{"formula": "RbKTc2Cl6", "sg": "Fm-3m", "xc": "r²SCAN", "total magnetic moment per atom [μB/atom]": 1.0}
{"formula": "KAlPoTe", "sg": "I212121", "xc": "HSEsol", "average volume per atom [Å³ per atom]": 37}
{"formula": "monoclinic gadolinium oxyorthosilicate", "xc": "r²SCAN", "total magnetic moment per atom [μB/atom]": 0.0}
{"formula": "GaMnCu₂Te₄", "sg": "I4̄2m", "xc": "HSE", "site magnetic moment (max.) [Bohr magnetons]": 4.43, "saturation magnetic polarisation Js [T]": 0.21, "ferromagnetic stabilization energy relative to the lowest competing magnetic order [meV per magnetic atom]": 51}
{"formula": "CuLaCsTe₃", "sg": "C2/m", "xc": "r2SCAN+rVV10", "formation energy from the elements [eV atom⁻¹]": -1.2}
{"formula": "NiCuBa₃O₅", "sg": "Pmmn", "xc": "r2SCAN+U", "formation energy from the elements [eV atom⁻¹]": -2.2}
{"formula": "FeAg₂O₄", "sg": "Fddd", "xc": "r2SCAN+U", "D_calc [g/cm^3]": 6.02, "decomposition energy (negative if stable) [meV per atom]": 156, "total density of states (TDOS) at EF [per eV per atom]": 0.21}
{"formula": "Na₂RhO₆H₆", "sg": "P1̄", "xc": "r2SCAN+rVV10", "formation energy from the elements [eV atom⁻¹]": -1.2}
{"formula": "LuAgSe2", "sg": "P-3m1", "case": "start: r²SCAN", "xc": "GW (G0W0@r2SCAN)", "theoretical VBM–CBM gap [eV]": 2.2}
{"formula": "Mn₅LiO₆", "sg": "C2/m", "xc": "r2SCAN+U", "average volume per atom [Å³ per atom]": 10}
{"formula": "Mn5(SO4)6", "sg": "P-1", "xc": "r²SCAN", "average volume per atom [Å³ per atom]": 13}
{"formula": "Ta₂TiCo₂Te₄", "sg": "P3̄m1", "xc": "r2SCAN+rVV10", "site magnetic moment (max.) [Bohr magnetons]": 1.04, "saturation magnetic polarisation Js [T]": 0.00, "absolute value of the spin polarization at EF [%]": 0.0, "ferromagnetic stabilization energy relative to the lowest competing magnetic order [meV per magnetic atom]": -55}
{"formula": "Ru₃LuB", "sg": "Pm3̄m", "xc": "r²SCAN", "total magnetic moment per atom [μB/atom]": 0.0}
{"formula": "BeGeF4", "sg": "P21", "xc": "r2SCAN+rVV10", "average volume per atom [Å³ per atom]": 13}
{"formula": "Fe4Co3Ga", "sg": "R-3m", "xc": "r²SCAN", "D_calc [g/cm^3]": 8.42, "decomposition energy (negative if stable) [meV per atom]": 40, "E_coh [eV atom⁻¹]": 4.63, "total density of states (TDOS) at EF [per eV per atom]": 0.29}
{"formula": "sodium tetraselenophosphate", "sg": "P4̄2₁c", "xc": "r²SCAN", "average volume per atom [Å³ per atom]": 25}
{"formula": "PtSrGe", "sg": "Pnma", "xc": "GGA-PBE", "total magnetic moment per atom [μB/atom]": 0.0}
{"formula": "NaZnSO₄F", "sg": "C2/c", "xc": "HSE", "total magnetic moment per atom [μB/atom]": 0.0}
{"formula": "CrSr₃O₅", "sg": "Pmmm", "xc": "r2SCAN+U+rVV10", "formation energy from the elements [eV atom⁻¹]": -2.9}
{"formula": "YSbO4", "sg": "P2/c", "xc": "HSE", "theoretical Eg^dir [eV]": 4.61, "D_calc [g/cm^3]": 5.99, "decomposition energy (negative if stable) [meV per atom]": 24}
{"formula": "sodium bismuth fluoride", "sg": "P4/mmm", "xc": "HSE", "average volume per atom [Å³ per atom]": 14}
{"formula": "La2Be2O5", "sg": "C2/c", "xc": "r²SCAN", "theoretical Eg^dir [eV]": 4.57}
{"formula": "RhLuGe₂", "sg": "Pnma", "xc": "r²SCAN", "total magnetic moment per atom [μB/atom]": 0.0}
{"formula": "Ru2B", "sg": "Pnnm", "xc": "GGA-PBE", "bulk modulus K [GPa]": 265}
{"formula": "CoCs₄O₂Te", "sg": "I4₁/amd", "xc": "r²SCAN", "D_calc [g/cm^3]": 3.55, "E_coh [eV atom⁻¹]": 3.18}
{"formula": "LaLuB₂O₆", "sg": "R3̄", "xc": "HSE", "formation energy from the elements [eV atom⁻¹]": -3.2}
{"formula": "CoLa₄LiO₈", "sg": "C2/m", "xc": "r2SCAN+U", "theoretical Eg^dir [eV]": 1.98}
{"formula": "Co2P", "sg": "Pnma", "measured": "formation enthalpy = -45 kcal/mol (298 K)", "xc": "GGA-PBE", "formation energy from the elements [eV atom⁻¹]": -0.5}
{"formula": "SrPtGe2As", "sg": "I4mm", "xc": "r²SCAN", "total magnetic moment per atom [μB/atom]": 0.0}
{"formula": "K2NiP2", "sg": "Cmcm", "xc": "r2SCAN+rVV10", "theoretical Eg^dir [eV]": 0.75}
{"formula": "FeMnRb₃Se₄", "sg": "Cmm2", "xc": "r²SCAN", "formation energy from the elements [eV atom⁻¹]": -1.1}
{"formula": "CaSnO3", "sg": "R-3", "xc": "HSE", "total magnetic moment per atom [μB/atom]": 0.0}